Computed values

RPBE ΔSCF on r²SCAN+rVV10 geometries run on clean Cu(111) surface, surface Cu atom (bonded to 9 Cu, and to I of the adsorbate; level with the adsorbate-free surface's top heavy atom; one of 3 alike) beside adsorbed atomic I, surface coverage 1.14 nm⁻² (remark: its lab check passed, but had no case like this) finished: E_B(Cu 2p3/2) (E_F = 0, calibrated to one experimental line) = 932.70 eV, Cu 2p3/2 CLS relative to the substrate component = -0.11 eV